r²SCAN+rVV10 predicts that amorphous Zn78Si22 oxide (remark: a learned potential made the glass) has a Cahill-Watson-Pohl minimum thermal conductivity at T = 300 K of 0.97 W/m·K, a Cahill minimum lattice thermal conductivity κ_min at high temperature of 1.1 W/m·K, a longitudinal sound velocity v_l of 5.24 km s⁻¹ and a transverse speed of sound of 2.61 km s⁻¹.
r²SCAN+rVV10 predicts that amorphous SiAlOxNy (Si:Al = 62:38, O:N = 38:62) (remark: a learned potential made the glass) has a Cahill-Watson-Pohl minimum thermal conductivity at T = 300 K of 1.5 W/m·K, a Cahill minimum lattice thermal conductivity κ_min at high temperature of 2.1 W/m·K, a longitudinal sound velocity v_l of 8.98 km s⁻¹ and a transverse speed of sound of 5.06 km s⁻¹.